Simulation summary

| Compound | Symmetry | Functional | r²SCAN energy gap with spin-orbit interaction [eV] | lab value |
|---|---|---|---|---|
| PtSn(NH3)4Cl6 | Cmce | r2SCAN+SOC | 2.02 | - |
| PtP$_{2}$Br$_{8}$ | C2/m | r2SCAN+SOC | 1.38 | - |
| CsKSnSe$_{2}$S | C2/m | r2SCAN+SOC | 2.28 | - |
| NaLiAl$_{4}$Si$_{2}$O$_{10}$(OH)$_{2}$ | C2 | r2SCAN+SOC | 6.14 | - |
| SrCuSbS$_{3}$ | P2$_{1}$/m | r2SCAN+SOC | 0.96 | - |
| C$_{24}$H$_{20}$N$_{2}$O$_{10}$ | P1 | r2SCAN+SOC | 2.37 | - |
| Ca$_{10}$V$_{6}$O$_{25}$ | P$\bar{6}$ | r2SCAN+SOC | 2.68 | - |
| C$_{15}$H$_{10}$Cl$_{2}$N$_{2}$O$_{2}$ | P$\bar{1}$ | r2SCAN+SOC | 2.08 | - |
| Ba2SeS | I41/amd | r2SCAN+SOC | 2.33 | - |
| α-PbO2-type zinc(II) fluoride | - | r2SCAN+SOC | 4.42 | ZnF2 (P42/mnm): band gap = 7.0 eV |
| Tl$_{2}$MgSnSe$_{4}$ | I$\bar{4}$2m | r2SCAN+SOC | 0.71 | - |
| PbCd(BO$_{3}$)$_{2}$ | R$\bar{3}$ | r2SCAN+SOC | 1.79 | - |
| Cs$_{2}$As$_{2}$OF$_{10}$ | P2$_{1}$/m | r2SCAN+SOC | 5.37 | - |
| LiAgIn2Se4 | I-4 | r2SCAN+SOC | 1.23 | - |
| C$_{17}$H$_{40}$N$_{8}$O$_{10}$ | C2 | r2SCAN+SOC | 5.08 | - |
| K$_{2}$InSi$_{4}$O$_{10}$(OH) | P2$_{1}$/m | r2SCAN+SOC | 4.93 | - |